PbFCl-type calcium hydride chloride (P4/nmm), substitutional Se impurity at the Cl site, 1-in-16 replacement
functional: optPBE-vdW
calculated widest gap near the Fermi level: 3.019 eV
calculated gap between filled and empty levels: 0.599 eV

ScRhAs (P-62m)
functional: DFT-PBEsol
formation energy: -1.16 eV per atom

Th2Pd2In (P4/mbm)
functional: HSE12
density of states within about 0.4 eV of the Fermi level: 0.526 states/eV per atom

TiPt7 (I4/mmm)
functional: DFT-r2SCAN
lattice constant a: 3.928 Å
lattice constant c: 15.74 Å
density: 19.33 g/cm³
mean distance to the nearest neighbour: 2.740 Å
shortest distance between two atoms: 2.727 Å